compound	symmetry	system	functional	remark	result
S substituting for Si at the (111) twin boundary in MnP-type NiSi	-	one solute atom per 1.14 nm²	r²SCAN	not checked against measurements; the cut leaves faces that lie above the crystal's plain ones	change in ideal work of separation per segregant atom, Rice-Wang thermodynamic model, segregant remaining at its as-fractured site (negative if embrittling) -1.38 eV; change in work of separation per unit area (solute left in its as-cleaved position) -0.19 J/m²; FS segregation energy of the solute from a substitutional site in bulk NiSi, solute remaining at the site exposed by cleavage (negative = bound) -1.94 eV
elementary step CH3NCH2* + * → CH3NCH* + H* on NiSi2(111) with Si termination	-	-	r2SCAN+rVV10//rev-vdW-DF2	the same calculation in rev-vdW-DF2 missed its lab check	intrinsic activation energy of the surface step, from the adsorbed reactant 0.91 eV; TS energy vs. gas-phase reactant -0.59 eV
metathesis reaction SiHCl3 + SiH2I2 → SiCl3I + SiH3I in the gas phase	-	-	ωB97X-D3(BJ)	-	bond length r(Si–H) (reactant 1, reacting bond) 1.47 Å; MBO of the reacting Si–H bond in reactant 1 0.94; q_Hirshfeld(Si) in the first reactant 0.35 e; Si–I interatomic distance for the bond undergoing reaction in the second reactant 2.41 Å; Mayer bond order of the reacting Si-I bond in the second reactant 1.18; charge on the silicon centre in the second reactant by Hirshfeld partitioning 0.24 e
amorphous InGaZnO4 of low density (5.53 g/cm³)	-	Ga atom (bonded to 4 O; 2.90 Å from the defect) at interstitial H (charge +1; as a hydroxyl; nearest metals Ga at 2.4 Å, In at 2.7 Å, Ga at 2.8 Å, Zn at 2.9 Å and Ga at 2.9 Å)	LAK on r2SCAN geometries	such values missed their lab check; a learned potential made the glass	gallium-71 quadrupolar coupling C_Q 23.8 MHz
a free-standing (001) film of 2 cation layers cut from tetragonal (P42/nmc) HfO2	-	indexed on a 3.6 × 3.6 × 5.2 Å cell, with 2 × (O replaced by 2 F) on each face per 25 Å² cell	r2SCAN+rVV10	not checked against measurements; the film left that phase as it relaxed, and what it became depends on the search	cation layer 1–2 spacing (surface layer = 1, avg. of both sides) 2.698 Å
amorphous-phase Ga2O3	-	Ga atom (neighbours O at 1.90, 1.92, 1.93, 2.05 and 2.12 Å; nearest metal Ga at 2.90 Å; 3.71 Å from the defect) at an O vacancy (charge +1; the missing O was bonded to 3 Ga; nearest metals Ga at 1.7 Å, Ga at 2.0 Å, Ga at 2.3 Å, Ga at 3.3 Å and Ga at 3.3 Å)	LAK on r2SCAN geometries	a learned potential made the glass; this form is never the stable one in HSE06	site-projected s spin magnetisation (PAW sphere) 0.004 electrons; on-site p spin magnetisation within the PAW radius 0.002 electrons; d contribution to the atomic spin moment inside the PAW sphere 0.000 electrons
initially bare Si0.5Ge0.5(100), with buckled dimers (p(2×2)), after adsorbing 4.9 HCl per nm²	-	1.23 nm² cell	HSE06//r2SCAN+rVV10	a rebuilt layer, which a real surface needn't reach; one random arrangement of the alloy; r2SCAN+rVV10 missed its lab check on level shifts	valence-band maximum (VBM) of the upper half-slab on the absolute vacuum scale -5.92 eV; CBM of the slab's upper half vs. vacuum -3.97 eV
gas-phase oxidative addition Ru(dmbd)(CO)2 + SiH4 → RuH(SiH3)(dmbd)(CO)2	-	dmbd: 2,3-dimethylbutadiene	r2SCAN-D4//ωB97X-D3(BJ)	the same calculation in ωB97M-V missed its lab check on transition metals' reaction enthalpies; the bond is only partly broken in the product	H(products) − H(reactants) at 298 K -106.3 kJ/mol
α-quartz silicon dioxide	P3_221, #154	complex of a Mg-on-Si substitution and a N-on-O substitution (MgSi–NO), charge -1, C1 symmetry	PBEsol at r2SCAN's lattice	-	nitrogen–silicon bond distance in the defect center 1.749 Å
reaction MoH2Cp2* → MoH2(cyclo[CCHCHCHCH])(Cp)* + H* on Mo(110) precovered with 1.7 (Cp) per nm²	-	1.75 nm² cell	RPBE//rev-vdW-DF2	the clean surface's value is doubtful	difference in gas-referenced transition-state energy between the covered and clean surfaces (covered − clean) 1.01 eV
Sn3AuBa	I4mm, #107	r2SCAN structure	HSE	-	Fermi velocity averaged over the Fermi surface 11.5 ×10⁵ m/s
gaseous Fe(OH)	-	name: hydroxoiron	B2GP-PLYP-D3(BJ)//ωB97X-D3(BJ)	not checked against measurements	vertical detachment energy (VDE) of the anion 1.15 eV